Calculated properties

PBE0-D3(BJ) on r2SCAN+rVV10 geometries run on La₂Si₂O₇ (amorphous), reaction Si-O + HCl → Si-Cl + H-O of one molecule with one Si-O bond, for one 1.6 Å Si–O bond chosen for a low-energy transition state, attacked Si bonded to 4 O, leaving O bonded to 1 Si and 2 La at 95° and 116° to that bond (remark: a learned potential made the glass) finished: computed band gap at Γ of the host cell before the molecule is added = 6.96 eV
r2SCAN+rVV10 run on Zr₂Al₂O₇ (amorphous), reaction Al-O + HCl → Al-Cl + H-O of one molecule with one Al-O bond, local environment of one typical 2.08 Å bond: 5 O around the attacked Al, 2 Al and 2 Zr around the departing O, with angles of 91°, 94° and 109° to the bond at the latter (remark: a learned potential made the glass) finished: computed band gap at Γ of the host cell before the molecule is added = 4.29 eV
PBE0-D3(BJ) on r2SCAN+rVV10 geometries run on ZnSnO₃ (amorphous), reaction Zn-O + HF → Zn-F + H-O of one molecule with one Zn-O bond, one representative scissile bond (1.99 Å), attacked Zn centre bound to 4 O, leaving-group O bound to 4 Zn at 90°, 109° and 113° to the scissile bond (remark: a learned potential made the glass; the molecule falls apart with no barrier) finished: computed product-state energy gap of the cell at the Gamma point = 3.11 eV
PBE0-D3(BJ) on r2SCAN+rVV10 geometries run on Hf₂Si₂O₅N₂ (amorphous), reaction Hf-N + HCl → Hf-Cl + H-N of one molecule with one Hf-N bond, one site selected for low TS energy, d(Hf–N) = 2.01 Å, attacked Hf with 3 O and 2 N neighbors, leaving N with 4 Hf, ∠Hf–N–Hf = 96°, 103°, 151° from the attacked bond (remark: a learned potential made the glass) finished: computed band gap at Γ of the host cell before the molecule is added = 4.85 eV
PBE0-D3(BJ) on r2SCAN+rVV10 geometries run on a-Si:H with C_H = 10 at.% (simulation cell: H₁₂Si₁₀₈), reaction Si-H + HBr → Si-Br + H2 of one molecule with one Si-H bond, one 1.49 Å site chosen for a low transition-state energy, attacked Si having nearest neighbours H (1.49 Å) and Si (2.37, 2.42, 2.48 Å), leaving H having 1 Si (remark: a learned potential made the glass) finished: computed band gap at Γ of the host cell before the molecule is added = 2.23 eV, computed reactant-state energy gap of the cell at the Gamma point (molecule alongside) = 2.25 eV, computed product-state energy gap of the cell at the Gamma point = 2.22 eV
PBE0-D3(BJ) on r2SCAN+rVV10 geometries run on phosphosilicate glass with one P to eight Si (modelled as Si32P4O74), reaction P-O + H2S → P-SH + H-O of one molecule with one P-O bond, at one 1.58 Å bond picked as typical, with the attacked P bonded to 4 O, and the leaving O to 2 P at an angle of 132° to the bond (remark: the glass is a bond-switching model) finished: computed band gap at Γ of the host cell before the molecule is added = 7.79 eV, computed reactant-state energy gap of the cell at the Gamma point (molecule alongside) = 5.89 eV, computed product-state energy gap of the cell at the Gamma point = 7.00 eV
PBE0-D3(BJ) on r2SCAN+rVV10 geometries run on As₂Se₃ (amorphous), reaction As-Se + HCl → As-Cl + H-Se of one molecule with one As-Se bond, one bond chosen as representative, 2.42 Å long, coordination 3 Se at the attacked As and 2 As at the leaving Se, angle at that Se 100° (remark: a learned potential made the glass) finished: computed band gap at Γ of the host cell before the molecule is added = 2.72 eV, computed reactant-state energy gap of the cell at the Gamma point (molecule alongside) = 2.66 eV, computed product-state energy gap of the cell at the Gamma point = 2.65 eV
r2SCAN+rVV10 run on normal-density SiO₂ continuous random network generated by bond switching, reaction Si-O + H2 → Si-H + H-O of one molecule with one Si-O bond, one site chosen for a low-lying TS, d(Si–O) = 1.62 Å, ∠Si–O–Si = 122°, 4 O on the attacked Si, 2 Si on the leaving O (remark: the glass is a bond-switching model) finished: computed band gap at Γ of the host cell before the molecule is added = 6.28 eV, computed reactant-state energy gap of the cell at the Gamma point (molecule alongside) = 6.33 eV
PBE0-D3(BJ) on r2SCAN+rVV10 geometries run on methyl-terminated OSG (SiCOH) with Me/Si ≈ 0.33 (Si₃₀C₁₀O₅₅H₃₀ cell), reaction Si-O + HBr → Si-Br + H-O of one molecule with one Si-O bond, one site chosen for a low-lying TS, d(Si–O) = 1.62 Å, ∠Si–O–Si = 122°, 4 O on the attacked Si, 2 Si on the leaving O (remark: the glass is a bond-switching model) finished: computed band gap at Γ of the host cell before the molecule is added = 8.08 eV, computed reactant-state energy gap of the cell at the Gamma point (molecule alongside) = 7.44 eV
PBE0-D3(BJ) on r2SCAN+rVV10 geometries run on CaMgSi₂O₆ (amorphous), reaction Mg-O + NH3 → Mg-NH2 + H-O of one molecule with one Mg-O bond, representative site with a 1.96 Å Mg–O bond, target Mg bound to 4 O, leaving O bound to 1 Si, 1 Mg and 1 Ca inclined at 104° and 127° to the bond (remark: a learned potential made the glass) finished: computed band gap at Γ of the host cell before the molecule is added = 6.39 eV, computed reactant-state energy gap of the cell at the Gamma point (molecule alongside) = 6.44 eV
PBE0-D3(BJ) on r2SCAN+rVV10 geometries run on GeS₂ (amorphous), reaction S-S + HCl → S-Cl + H-S of one molecule with one S-S bond, one 2.05 Å target bond screened for a low TS, attacked S coordinated by 1 S and 1 Ge, leaving S coordinated by 1 S and 1 Ge at 100° to the bond (remark: a learned potential made the glass; the attacked bond doesn't fully break) finished: computed product-state energy gap of the cell at the Gamma point = 3.19 eV
PBE0-D3(BJ) on r2SCAN+rVV10 geometries run on a-SiO₂ (1 OH per 6 Si, Si₃₆O₇₅H₆ supercell), reaction Si-O + HBr → Si-Br + H-O of one molecule with one Si-O bond, one bond chosen as representative, 1.59 Å long, coordination 4 O at the attacked Si and 2 Si at the leaving O, angle at that O 172° (remark: the glass is a bond-switching model; the attacked bond doesn't fully break) finished: computed electronic gap of the cell at k = 0 in the transition state (TS) = 6.36 eV, computed product-state energy gap of the cell at the Gamma point = 6.75 eV
PBE0-D3(BJ) on r2SCAN+rVV10 geometries run on amorphous Si4O5N2, reaction Si-N + H2 → Si-H + H-N of one molecule with one Si-N bond, at one 1.74 Å bond picked as typical, with the attacked Si bonded to 2 O and 2 N, and the leaving N to 3 Si at angles of 115° and 126° to the bond (remark: a learned potential made the glass; the highest of 3 saddles) finished: computed electronic gap of the cell at k = 0 in the transition state (TS) = 5.66 eV
PBE0-D3(BJ) on r2SCAN+rVV10 geometries run on organosilicate glass (SiCOH) with CH2 as a quarter of its bridges (modelled as Si32C16O48H32), reaction Si-O + CH3OH → Si-OCH3 + H-O of one molecule with one Si-O bond, at one 1.62 Å bond picked as typical, with the attacked Si bonded to 3 O and 1 C, and the leaving O to 2 Si at an angle of 143° to the bond (remark: the glass is a bond-switching model) finished: computed band gap at Γ of the host cell before the molecule is added = 7.01 eV, computed reactant-state energy gap of the cell at the Gamma point (molecule alongside) = 7.12 eV, computed product-state energy gap of the cell at the Gamma point = 6.84 eV
PBE0-D3(BJ) on r2SCAN+rVV10 geometries run on borophosphosilicate glass (BPSG) with 3 B and 2 P atoms per 14 Si atoms (Si₂₈B₆P₄O₇₅ cell), reaction P-O + H2S → P-SH + H-O of one molecule with one P-O bond, at a representative 1.59 Å P–O bond, attacked P coordinated by 4 O, leaving O by 1 P and 1 Si, P–O–Si angle 129° (remark: the glass is a bond-switching model; the highest of 2 saddles; a higher saddle may lie on the way) finished: computed electronic gap of the cell at k = 0 in the transition state (TS) = 7.08 eV
PBE0-D3(BJ) on r2SCAN+rVV10 geometries run on amorphous HfSiO4, reaction Si-O + HCl → Si-Cl + H-O of one molecule with one Si-O bond, at one 1.65 Å bond picked as typical, with the attacked Si bonded to 4 O, and the leaving O to 1 Si and 2 Hf at angles of 125° and 137° to the bond (remark: a learned potential made the glass; the highest of 2 saddles; leaves out any barrier to the bond's final parting) finished: computed electronic gap of the cell at k = 0 in the transition state (TS) = 5.15 eV